Calculated properties

freestanding HfO2 membrane with (011) faces and 10 cation layers, derived from the polar oIII polymorph (Pca2_1), bulk polarization along c, pristine surfaces by r2SCAN+rVV10 (remark: not checked against measurements; it may have no barrier to the lower form; only metastable) -> effective coordination number in cation layer 7 (counted from the polarization's positive face) 6.4, effective coordination number in cation layer 8 (counted from the polarization's positive face) 6.6, effective coordination number in cation layer 9 (counted from the polarization's positive face) 6.3, effective coordination number in cation layer 10 (counted from the polarization's positive face) 5.3
freestanding Hf0.5Zr0.5O2 membrane with (101) faces and 12 cation layers, derived from the polar oIII polymorph (Pca2_1), P ∥ c, alternating Hf/Zr planes, 1 × (OH⁻ on the P+ face, H⁺ on the P− face) adsorbed per 37 Å² by r2SCAN+rVV10 (remark: not checked against measurements) -> effective coordination number in cation layer 7 (counted from the polarization's positive face) 6.8, effective coordination number in cation layer 8 (counted from the polarization's positive face) 6.8, effective coordination number in cation layer 9 (counted from the polarization's positive face) 6.8, effective coordination number in cation layer 10 (counted from the polarization's positive face) 6.8, effective coordination number in cation layer 11 (counted from the polarization's positive face) 6.5, effective coordination number in cation layer 12 (counted from the polarization's positive face) 5.0